DFT results

Formula & System & Theory & Remark & Result \\
\hline
a-HfO2 with an OH site density of 6.7 sites/nm² & reaction [C4H9S]* + HfCp(OMe)3 → OMe* + [C4H9S]Hf(C5H5)(OMe)2 (HfCp(OMe)3 = (cyclopentadienyl)trimethoxohafnium) at a full inhibitor layer of butanethiol (bound by BuSH + OH* → C4H9S* + H2O; 3.3 per nm²), A = 1.19 nm² per cell & HSE06-D3(BJ)//r2SCAN+rVV10 & not checked against measurements; one patch of a glass that a learned potential made & ΔEr for non-interacting reactants going to non-interacting products 0.15 eV \\
O-Ru(C5H5)*-bearing amorphous Al2O3 (7.2 OH per nm²) from O-H* + Ru(C5H5)2 → O-Ru(C5H5)* + C5H6 & reaction Ru(C5H5)* + H2 → RuH* + CpH, A = 1.11 nm² per cell & HSE06-D3(BJ)//r2SCAN+rVV10 & not checked against measurements; its electronic state is in doubt; one patch of a glass that a learned potential made; the slab has a lower form & ΔEr for non-interacting reactants going to non-interacting products 3.59 eV; desorption energy of the gaseous by-product 3.31 eV \\